Computed values

When Hf on Al's site next to Zr on Al's site in wurtzite AlN (P63mc) (charge -1, spin 1/2, about Cs symmetry, nucleus: N with 3 Al at 1.87 to 1.88 Å, 1 Hf at 2.14 Å and 1 Zr at 2.67 Å, 2.67 Å from the atom with the most spin) is calculated with HSE06, the l = 1 component of the spin population in the atom's PAW sphere is 0.018 electrons.